* cubic Ca₃Ga₂Ge₃O₁₂ (#230): DFT-PBEsol bulk modulus 140 GPa; vs measured: bulk modulus = 165 GPa (garnet, single crystal, from measured elastic constants, Brillouin scattering)
* orthorhombic Mg₂CdTe₃ (#36): r2SCAN+rVV10 bulk modulus 40 GPa
* tetragonal NiPdGe (#129): DFT-r2SCAN bulk modulus 177 GPa
* trigonal Na₃Ga₃(TeO₆)(AsO₄)₂ (#150): DFT-PBEsol bulk modulus 68 GPa
* Sc2S3 (P-1): DFT-PBEsol bulk modulus 70 GPa
* cubic Sc₇TiP₈ (#225): DFT-r2SCAN bulk modulus 108 GPa
* hexagonal Sr₃CrN₃ (#176): DFT-r2SCAN bulk modulus 53 GPa
* DyTaO4 (P2/c): DFT-r2SCAN bulk modulus 165 GPa
* hexagonal LaPdSb (#194): r2SCAN+rVV10 bulk modulus 89 GPa
* monoclinic Rb₄AsBr₃ (#4): r2SCAN+rVV10 bulk modulus 14 GPa
* monoclinic Li₄HgTeO₆ (#5): DFT-r2SCAN bulk modulus 87 GPa
* triclinic SrW₂O₇ (#2): DFT-r2SCAN bulk modulus 68 GPa
* cubic WN₂ (#227): r2SCAN+rVV10 bulk modulus 132 GPa
* orthorhombic RbTaMoSeS₃ (#25): r2SCAN+rVV10 bulk modulus 55 GPa
* orthorhombic Ba₂La₈Al₂BiO₃Te (#65): r2SCAN+rVV10 bulk modulus 58 GPa
* trigonal Ta₆V₁₃WS₃₈ (#147): DFT-r2SCAN bulk modulus 43 GPa
* orthorhombic CaCuMg₁₄O₁₆ (#47): r2SCAN+U+rVV10 bulk modulus 165 GPa
* monoclinic PdSeS (#14): r2SCAN+rVV10 bulk modulus 48 GPa
* LaRuAl4Si2 (P4/mmm): DFT-r2SCAN bulk modulus 104 GPa
* PrNiSiN (P4/nmm): DFT-r2SCAN bulk modulus 154 GPa
* rhombohedral Co₃IrPd₄ (#166): DFT-r2SCAN bulk modulus 204 GPa
* TiPt2Cd (I4/mmm): DFT-r2SCAN bulk modulus 194 GPa
* orthorhombic NiHg₃ (#69): DFT-r2SCAN bulk modulus 74 GPa
* orthorhombic Ba₂PN₃ (#63): DFT-r2SCAN bulk modulus 89 GPa
* orthorhombic CuAl₂PN₄ (#62): DFT-r2SCAN bulk modulus 209 GPa
* orthorhombic Co₅NiGeSi (#59): DFT-r2SCAN bulk modulus 211 GPa
* rhombohedral RbSc₇Ta₂B₁₆O₂ (#166): r2SCAN+rVV10 bulk modulus 199 GPa
* hexagonal Tm₃NiAl₃Si₂ (#189): DFT-r2SCAN bulk modulus 105 GPa
* hexagonal Zr₅CSb₃ (#193): DFT-r2SCAN bulk modulus 123 GPa
* tetragonal LiLu₂AgTe₄ (#81): r2SCAN+rVV10 bulk modulus 48 GPa
* hexagonal Ta₄B₂C₃ (#187): DFT-r2SCAN bulk modulus 325 GPa
* cubic Ti₈Pt₈InSi₇ (#216): DFT-PBEsol bulk modulus 174 GPa